Computed values

HSE06 on r2SCAN geometries gives an O atom (bonded to 3 In and 1 Ga; 2.85 Å from the defect) at an O vacancy holding two H (charge +2; as one H on metal and a hydroxyl; the missing O was bonded to 1 In and 2 Ga; nearest metals Ga at 1.8 Å, Ga at 2.0 Å, In at 2.6 Å, In at 3.3 Å and In at 3.3 Å) in indium gallium oxide (amorphous, 2 In per 1 Ga) (remark: such values missed their lab check; a learned potential made the glass; includes a lasting rearrangement of the glass) a ¹⁷O quadrupolar coupling constant C_Q of 2.24 MHz. GGA-PBEsol gives the band of the antisymmetric C-H stretch of CH3 bonded to Si (2 modes per cell) at the reacting site after the step SiH3CH3(g) → SiH2CH3* + H* (at the two atoms of one dimer (bare Si and bare Si)) on clean 2×1-reconstructed Si₀.₂₅Ge₀.₇₅(001) surface (2.5 nm² cell) (remark: not checked against measurements; the product may have lower forms) an IR intensity per cell with the field normal to the surface of 1.4 km/mol. r²SCAN gives antipolar Pbca-Hf₀.₅Zr₀.₅O₂ with 6.25% of the host cations replaced by strontium and 12.5% by niobium (stress-free, one quasi-random Hf13Zr13Nb4Sr2O64 cell) (remark: not checked against measurements) a calculated band gap (counting any defect levels) of 2.97 eV. r²SCAN gives Sr on Al's site in wurtzite AlN (space group P63mc) (net spin 3 μB at charge +2 and 2 μB at charge +1, in a metastable form at charge +1) (remark: the spin is unsure; one charge would lose its carrier to a band) a ΔQ (+2/+1) of 1.73 amu^½ Å and a largest shift in atomic position between the relaxed +2 and +1 charge states of 0.14 Å. r2SCAN ΔSCF gives the vacancy–Ta complex (VO–TaHf) in ordered Hf₀.₅Zr₀.₅O₂ (space group Pc) (polar orthorhombic phase, Hf and Zr in alternate (001) planes, charge -1, on the O site with 2 Hf at 2.12 to 2.24 Å and 2 Zr at 2.15 to 2.26 Å, atom: Ta with 6 O at 1.96 to 2.63 Å, part of the defect) (remark: such values missed their lab check, which had only other elements; the frozen core may make Ta's shifts 10 to 20% too large) a Ta 4f core-level binding energy shift relative to substitutional Ta on the Hf site in charge state +1 of -2.98 eV, an initial-state Ta 4f binding-energy shift with respect to the Ta_Hf defect with charge +1 of -2.29 eV and a core-hole screening contribution to the Ta 4f binding-energy shift with respect to substitutional Ta_Hf with charge +1 of -0.69 eV. r²SCAN gives Cd on Ga's site next to Te on P's site in zinc-blende GaP (space group F-43m) (in its lowest form at each charge) (remark: not checked against measurements) a defect relaxation volume for q = 0 of 23.7 Å3, a strain derivative of the formation energy in charge state 0 under tensile biaxial strain in the (001) plane of -149 meV/%, a lowest slope of formation energy vs. tensile strain among defect orientations, uniaxial stress along [110], charge 0 of -81 meV/% and a strain derivative of the defect formation energy for uniaxial stress along [110] (tensile strain positive), charge state 0, maximum over defect orientations of -65 meV/%. rev-vdW-DF2 gives the band of the Si-O stretch of O bonded to Hf and Si (mixed with the Si-O stretch of OH bonded to Si; one mode per cell) at the reacting site after the step O-H* + HfCl4 → O-HfCl3* + HCl on (0001)-oriented SiC (4H polytype) with one OH bonded to each uppermost silicon atom (1.0 nm² cell) (remark: an idealized termination; the product may have lower forms) a vibrational frequency in the harmonic approximation of 954 cm^-1. HSE06 on r2SCAN geometries predicts that an O atom (bonded to 1 In and 3 Ga; 3.41 Å from the defect) at interstitial H (charge +1; as a hydroxyl; nearest metals Ga at 2.4 Å, Ga at 2.4 Å, Ga at 3.0 Å, Ga at 3.1 Å and In at 3.4 Å) in indium gallium oxide (amorphous, 1 In per 2 Ga) (remark: such values missed their lab check; a learned potential made the glass) has a ¹⁷O quadrupolar coupling constant C_Q of 4.11 MHz. r²SCAN gives interstitial O in the coincidence interface of θ-CuAl₂(001), terminated by Al, with WC-type TaN(0001), terminated by Ta (most stable interstitial site, one solute atom per 1.08 nm², matched at 3:15 surface cells, rotated by 15°, TaN strained by 0.1% and -3.7%) (remark: not checked against measurements; an idealized interface, with no sites tried inside the TaN) an E_seg relative to a bulk CuAl₂ interstitial site (negative = bound) of -0.76 eV. r2SCAN on HSE06 geometries predicts that Mn on Ga's site next to Sc on Ga's site in wurtzite GaN (space group P63mc) (charge +1, spin 3/2, about Cs symmetry, nucleus: Ga with 4 N at 1.93 to 1.97 Å, 3.19 Å from the atom with the most spin, mean of 2 alike) (remark: the isotropic part lacks core polarization; in a test radical the isotropic part was over 25% off the all-electron value) has a Fermi contact term for ⁶⁹Ga of 32.4 MHz and a ⁶⁹Ga anisotropic hyperfine parameter b (A∥ = a + 2b) of 2.15 MHz. binary-encounter-Bethe (BEB) theory on G0W0 levels//ωB97X-D3(BJ) predicts that gaseous SnCl4(OH2) (name: aquatetrachlorotin) (remark: not checked against measurements) has a total EI cross section (12 eV) of 0.0768 Å², a total EI cross section (15 eV) of 2.47 Å², a total EI cross section (20 eV) of 7.16 Å², a total EI cross section (30 eV) of 13.5 Å², a total EI cross section (50 eV) of 18.4 Å² and a total EI cross section (70 eV) of 19.2 Å². LAK on r2SCAN geometries gives an O atom (bonded to 1 In, 2 Ga and 1 Zn; 2.99 Å from the defect) at an O vacancy with one H 2.9 Å away (charge -1; as H on metal; the missing O was bonded to 3 In; the metals nearest to the vacant site are In at 1.9 Å, In at 1.9 Å, In at 2.0 Å, Zn at 2.9 Å and Ga at 3.5 Å) in a-InGaZnO₄ obtained at a quenching rate of 3 K ps⁻¹ (remark: such values missed their lab check; a learned potential made the glass; metals trap two of the electrons, and in HSE06 such forms are almost never as stable as charge +1; includes a lasting rearrangement of the glass) a ¹⁷O quadrupolar coupling constant C_Q of -2.06 MHz.